DFT results

Calculations on hexagonal Na<sub>3</sub>LuSi<sub>2</sub>O<sub>7</sub> (space group P6<sub>3</sub>/m, No. 176) with r2SCAN yield a crystal density of 3.98 g/cm3, an energy relative to the most stable decomposition products of 9 meV atom⁻¹ and a cohesive energy of 5.72 eV atom⁻¹.
With r2SCAN+rVV10, we obtain for tetragonal Sr<sub>2</sub>ZnN<sub>2</sub> (space group I4/mmm, No. 139) a crystal density of 4.76 g/cm3, an energy relative to the most stable decomposition products of -147 meV atom⁻¹ and a cohesive energy of 3.80 eV atom⁻¹.
With r2SCAN, we obtain for clinoenstatite-type magnesium metagermanate a crystal density of 4.43 g/cm3, an energy relative to the most stable decomposition products of -8 meV atom⁻¹ and a cohesive energy of 5.17 eV atom⁻¹. As measured, MgGeO3 (ilmenite, R-3) has a density of 4.97 g/cm³.
With r2SCAN+rVV10, we obtain for tetragonal PdAu<sub>2</sub>Cl<sub>4</sub> (space group I4/m, No. 87) a crystal density of 5.68 g/cm3, an energy relative to the most stable decomposition products of 86 meV atom⁻¹ and a cohesive energy of 2.87 eV atom⁻¹.